First-principles data

Q: What does G0W0@ωB97X-D3(BJ)//ωB97X-D3(BJ) give for gaseous MoCl5(NHMe2) (name: pentachloro(dimethylamine)molybdenum) (remark: not checked against measurements)?
A: The BE of occupied level 25 (levels counted from the highest, degeneracies grouped) is 29.7 eV.

Q: What does r2SCAN give for He bound to the Ti vacancy in dititanium nitride (Ti$_2$N) (P4$_2$/mnm) (remark: not checked against measurements)?
A: The log10 of the vacancy concentration per host atom required to trap 50% of the He at 100 °C is -25.4, the log10 of the vacancy concentration per host atom required to trap 50% of the He at 400 °C is -13.9 and the log10 of the vacancy concentration per host atom required to trap 50% of the He at 800 °C is -8.6.

Q: What does rev-vdW-DF2//r2SCAN+rVV10 give for initially bare NbN(100), after adsorbing 20.6 H per nm² (0.78 nm² cell) (remark: a rebuilt layer, which a real surface needn't reach)?
A: The E$_{vac}$ − E$_F$ is 2.63 eV and the ΔWF vs. unmodified surface is -0.93 eV.

Task: estimate the B2GP-PLYP-D3(BJ)//ωB97X-D3(BJ) result for the gas-phase dissociative electron attachment e⁻ + Co(NH2)(cod) → Co(cod)⁻ + NH2 (cod: 1,5-cyclooctadiene) (remark: not checked against measurements; spin-contaminated; a ground state's spin is unsure).
Answer: minimum energy thermochemically required for the reaction at 0 K 3.24 eV